With r2SCAN, we obtain for CdCu$_{2}$GeSeTe$_{3}$ [No. 8] a r2SCAN Boltzmann-transport lattice thermal conductivity κ$_{l}$ along the best-conducting direction at room temperature of 4.41 W/(m K). Calculations on GeLi$_{8}$O$_{6}$ [No. 185] with r2SCAN yield a r2SCAN Boltzmann-transport lattice thermal conductivity κ$_{l}$ along the best-conducting direction at room temperature of 7.63 W/(m K). Calculations on La$_{2}$MgO$_{6}$Ti [No. 14] with r2SCAN yield a r2SCAN Boltzmann-transport lattice thermal conductivity κ$_{l}$ along the best-conducting direction at room temperature of 4.82 W/(m K). With r2SCAN, we obtain for InO$_{3}$Y [No. 185] a r2SCAN Boltzmann-transport lattice thermal conductivity κ$_{l}$ along the best-conducting direction at room temperature of 13.32 W/(m K). With r2SCAN, we obtain for S$_{4}$SnSr$_{2}$ [No. 40] a r2SCAN Boltzmann-transport lattice thermal conductivity κ$_{l}$ along the best-conducting direction at room temperature of 0.59 W/(m K). With r2SCAN+rVV10, we obtain for Li$_{4}$P$_{2}$Sr [No. 166] a r2SCAN Boltzmann-transport lattice thermal conductivity κ$_{l}$ along the best-conducting direction at room temperature of 4.49 W/(m K). With r2SCAN, we obtain for O$_{4}$ScY [No. 8] a r2SCAN Boltzmann-transport lattice thermal conductivity κ$_{l}$ along the best-conducting direction at room temperature of 13.72 W/(m K). With r2SCAN, we obtain for O$_{6}$Si$_{2}$Ti [No. 5] (temperature: 300) a r2SCAN Boltzmann-transport lattice thermal conductivity κ$_{l}$ along the best-conducting direction at room temperature of 3.51 W/(m K), an average LTC at room temperature excluding isotope scattering, from r2SCAN Boltzmann transport calculations of 2.95 W/(m K), a Γ$_{4ph}$/Γ$_{total}$ of heat-carrying phonons at room temperature (r2SCAN, BTE) of 39.4 %, a phonon MFP at 50% of cumulative κ$_{L}$ at room temperature from the Boltzmann transport equation with r2SCAN of 3.3 nm, a κ$_{ph}$,a (300 K, r2SCAN BTE) of 2.70 W/(m K) and a BTE-calculated b-direction phonon thermal conductivity κ$_{ph}$ at room temperature in r2SCAN of 2.62 W/(m K).